Simulation summary

At the HSE06 on r²SCAN geometries level, a Ga atom (bonded to 5 O; 3.14 Å from the defect) at interstitial H (charge -1; as H on metal; nearest metals Ga at 1.7 Å, In at 2.2 Å, In at 2.8 Å, Ga at 2.9 Å and Ga at 3.1 Å) in a-In-Ga-O (cation ratio In:Ga = 2:1) (remark: such values missed their lab check; a learned potential made the glass; the structure isn't a minimum in HSE06; usually not the lowest form at this charge; the sign means little, as η is near 1) shows a ⁷¹Ga quadrupole coupling constant (C_Q) of -10.7 MHz.
According to r2SCAN, a Ga atom (bonded to 4 O; 3.91 Å from the defect) at interstitial H (charge -1; as H on metal; nearest metals Ga at 1.6 Å, In at 2.1 Å, In at 2.9 Å, Zn at 3.4 Å and Ga at 3.7 Å) in amorphous In-Ga-Zn oxide (In:Ga:Zn = 2:1:3) (remark: such values missed their lab check; a learned potential made the glass; usually not the lowest form at this charge; includes a lasting rearrangement of the glass; the sign means little, as η is near 1) has a ⁷¹Ga quadrupole coupling constant (C_Q) of 19.5 MHz and a quadrupolar asymmetry of 0.94.
According to r2SCAN, a Ga atom (bonded to 4 O at 1.82 to 1.88 Å) in a-Ga-Zn-O (cation ratio Ga:Zn = 2:1) (quenched sample no. 5, free of defects) (remark: such values missed their lab check; a learned potential made the glass) has a ⁷¹Ga quadrupole coupling constant (C_Q) of -23.3 MHz and a quadrupolar asymmetry of 0.03.
According to HSE06 on r²SCAN geometries, a Ga atom (bonded to 4 O at 1.84 to 1.90 Å) in amorphous In-Ga-Zn oxide (In:Ga:Zn = 1:4:1) (defect-free, quenched sample 6) (remark: such values missed their lab check; a learned potential made the glass) has a ⁷¹Ga quadrupole coupling constant (C_Q) of -20.2 MHz.
According to HSE06 on r²SCAN geometries, a Ga atom (bonded to 4 O and 1 H; to 4 O without the defect; 2.06 Å from the defect) at an O vacancy with two H 2.2 and 4.7 Å away (charge +2; as one H on metal and a hydroxyl; the missing O was bonded to 2 In, 1 Ga and 1 Zn; the metals nearest to the vacant site are Zn at 2.0 Å, Ga at 2.1 Å, In at 2.5 Å, In at 2.9 Å and Ga at 3.2 Å) in amorphous In-Ga-Zn oxide (In:Ga:Zn = 1:2:1) (remark: such values missed their lab check; a learned potential made the glass) has a ⁷¹Ga quadrupole coupling constant (C_Q) of -14.8 MHz.
According to r2SCAN, a Ga atom (bonded to 5 O at 1.88 to 2.00 Å) in Ga2O3 (amorphous) (quenched sample no. 6, free of defects) (remark: such values missed their lab check; a learned potential made the glass) has a ⁷¹Ga quadrupole coupling constant (C_Q) of 7.5 MHz and a quadrupolar asymmetry of 0.63.
At the LAK on r²SCAN geometries level, a Ga atom (bonded to 4 O; 2.44 Å from the defect) at interstitial H (charge -1; as H on metal; nearest metals Zn at 1.7 Å, Ga at 1.9 Å, Zn at 2.1 Å, Ga at 2.4 Å and Zn at 2.9 Å) in amorphous In-Ga-Zn oxide (In:Ga:Zn = 1:3:6) (remark: such values missed their lab check; a learned potential made the glass; usually not the lowest form at this charge) shows a ⁷¹Ga quadrupole coupling constant (C_Q) of 14.8 MHz.
At the r2SCAN level, a Ga atom (bonded to 4 O; 3.00 Å from the defect) at an O vacancy (charge +2; the missing O was bonded to 2 Ga and 1 Zn; nearest metals Ga at 3.0 Å, Zn at 3.0 Å, Ga at 3.0 Å, Ga at 3.0 Å and Ga at 3.7 Å) in amorphous Ga-Zn oxide (Ga:Zn = 1:1) (remark: such values missed their lab check; a learned potential made the glass; includes a lasting rearrangement of the glass) shows a ⁷¹Ga quadrupole coupling constant (C_Q) of -11.7 MHz and a quadrupolar asymmetry of 0.85.
According to LAK on r²SCAN geometries, a Ga atom (bonded to 4 O; 3.70 Å from the defect) at an O vacancy holding one H (charge +1; as H on metal; the missing O was bonded to 3 Ga; nearest metals Ga at 1.7 Å, Ga at 1.9 Å, Ga at 2.2 Å, In at 3.2 Å and Ga at 3.7 Å) in a-In-Ga-O (cation ratio In:Ga = 1:2) (remark: such values missed their lab check; a learned potential made the glass; includes a lasting rearrangement of the glass) has a ⁷¹Ga quadrupole coupling constant (C_Q) of -18.5 MHz.
According to r2SCAN, a Ga atom (with a share of the trapped electrons; neighbours O at 1.88, 1.88 and 1.96 Å; nearest metal Zn at 2.37 Å; 1.71 Å from the defect) at an O vacancy (charge 0; the missing O was bonded to 1 Ga and 3 Zn; nearest metals Zn at 1.4 Å, Ga at 1.7 Å, Zn at 2.5 Å, Zn at 2.7 Å and Zn at 2.8 Å) in a-Ga-Zn-O (cation ratio Ga:Zn = 1:2) (remark: such values missed their lab check; a learned potential made the glass; the sign means little, as η is near 1) has a ⁷¹Ga quadrupole coupling constant (C_Q) of -18.8 MHz and a quadrupolar asymmetry of 0.97.
According to HSE06 on r²SCAN geometries, a Ga atom (bonded to 4 O; 3.77 Å from the defect) at interstitial H (charge -1; as a hydroxyl; nearest metals Ga at 2.6 Å, In at 2.7 Å, In at 2.8 Å, In at 3.0 Å and In at 3.4 Å) in amorphous 3:2:1 indium-gallium-zinc oxide (remark: such values missed their lab check; a learned potential made the glass; it may ionize in a larger cell; metals trap two of the electrons, and in HSE06 such forms are almost never as stable as charge +1) has a ⁷¹Ga quadrupole coupling constant (C_Q) of 15.8 MHz.
At the LAK on r²SCAN geometries level, a Ga atom (bonded to 5 O; 2.77 Å from the defect) at an O vacancy holding one H (charge +1; as H on metal; the missing O was bonded to 1 In and 2 Ga; nearest metals Ga at 1.7 Å, In at 2.2 Å, Ga at 2.8 Å, Ga at 3.0 Å and Ga at 3.3 Å) in a-In-Ga-O (cation ratio In:Ga = 1:5) (remark: such values missed their lab check; a learned potential made the glass; includes a lasting rearrangement of the glass) shows a ⁷¹Ga quadrupole coupling constant (C_Q) of -25.9 MHz.
According to r2SCAN, a Ga atom (bonded to 4 O; 3.90 Å from the defect) at an O vacancy (charge 0; the missing O was bonded to 3 Ga; nearest metals Ga at 1.3 Å, Ga at 1.4 Å, Ga at 3.0 Å, Ga at 3.2 Å and Ga at 3.5 Å) in amorphous Ga-Zn oxide (Ga:Zn = 5:1) (remark: such values missed their lab check; a learned potential made the glass; includes a lasting rearrangement of the glass) has a ⁷¹Ga quadrupole coupling constant (C_Q) of -11.8 MHz and a quadrupolar asymmetry of 0.74.
According to HSE06 on r²SCAN geometries, a Ga atom (bonded to 4 O at 1.86 to 1.96 Å) in a-In-Ga-O (cation ratio In:Ga = 1:1) (quenched sample no. 8, free of defects) (remark: such values missed their lab check; a learned potential made the glass) has a ⁷¹Ga quadrupole coupling constant (C_Q) of 20.0 MHz.
According to HSE06 on r²SCAN geometries, a Ga atom (bonded to 5 O; 3.85 Å from the defect) at an O vacancy holding two H (charge 0; as two H on metals; the missing O was bonded to 4 In; nearest metals In at 2.1 Å, In at 2.2 Å, In at 2.4 Å, In at 2.6 Å and In at 3.8 Å) in amorphous 3:1:1 indium-gallium-zinc oxide (remark: such values missed their lab check; a learned potential made the glass; the structure isn't a minimum in HSE06) has a ⁷¹Ga quadrupole coupling constant (C_Q) of -17.8 MHz.
At the HSE06 on r²SCAN geometries level, a Ga atom (bonded to 4 O at 1.79 to 1.93 Å) in amorphous Ga-Zn oxide (Ga:Zn = 1:5) (defect-free, quenched sample 7) (remark: such values missed their lab check; a learned potential made the glass) shows a ⁷¹Ga quadrupole coupling constant (C_Q) of -23.8 MHz.
At the LAK on r²SCAN geometries level, a Ga atom (bonded to 4 O; 2.69 Å from the defect) at interstitial H (charge -1; as H on metal; nearest metals Ga at 1.5 Å, Ga at 2.5 Å, Ga at 2.7 Å, In at 2.9 Å and In at 3.2 Å) in amorphous In-Ga-Zn oxide (In:Ga:Zn = 2:3:1) (remark: such values missed their lab check; a learned potential made the glass; usually not the lowest form at this charge) shows a ⁷¹Ga quadrupole coupling constant (C_Q) of 8.7 MHz.
According to r2SCAN, a Ga atom (bonded to 4 O; 3.42 Å from the defect) at an O vacancy with one H 2.7 Å away (charge -1; as H on metal; the missing O was bonded to 1 In and 3 Zn; the metals nearest to the vacant site are In at 1.4 Å, Zn at 2.2 Å, Zn at 2.4 Å, Zn at 3.0 Å and In at 3.2 Å) in InGaZnO4 (amorphous) (remark: such values missed their lab check; a learned potential made the glass; metals trap two of the electrons, and in HSE06 such forms are almost never as stable as charge +1; includes a lasting rearrangement of the glass) has a ⁷¹Ga quadrupole coupling constant (C_Q) of 9.5 MHz and a quadrupolar asymmetry of 0.12.
At the r2SCAN level, a Ga atom (bonded to 4 O; 3.97 Å from the defect) at interstitial H (charge -1; as H on metal; nearest metals Zn at 1.6 Å, Zn at 1.7 Å, In at 2.9 Å, In at 2.9 Å and Zn at 3.0 Å) in amorphous 1:1:4 indium-gallium-zinc oxide (remark: such values missed their lab check; a learned potential made the glass; usually not the lowest form at this charge) shows a ⁷¹Ga quadrupole coupling constant (C_Q) of 11.4 MHz and a quadrupolar asymmetry of 0.49.